Task: estimate the r²SCAN+U result for LiNiFeO₃ (Pm).
Answer: largest atomic moment 3.98 μB, magnetisation 0.00 T and lead of parallel spins over the best other order -96.1 meV per magnetic atom